compound	space group	system	functional	result
InPt2Ba	P63/mmc	(10-10) surface, 4.0 Å thick layer	r²SCAN	vacuum work function 2.46 eV
NbSn3TiS10	P3m1	neutral S-on-Sn antisite defect (S(Sn)) (site 1 of 3), supercell of 45 atoms	rVV10	density of states N(E) averaged over approximately E_F ± 0.4 eV 0.266 states/eV per atom